DFT results

Crystal	System	Functional	Remark	net Bader charge of the molybdenum atom in the ground state [e]	Bader charge of Mo with the core hole (hole charge included) [e]
uncovered (110) face of molybdenum	surface Mo atom (bonded to 10 Mo, and to Cl and Si of the adsorbate; 0.2 Å above the adsorbate-free surface's top heavy atom; one of 2 alike) beside reacted Si(nPr)Cl3 (split into C3H7Si (on Mo) and 3 × Cl (on Mo)), adsorbed at an areal density of 0.89/nm²	r2SCAN on r2SCAN+rVV10 geometries	other products may be lower	0.27	-0.18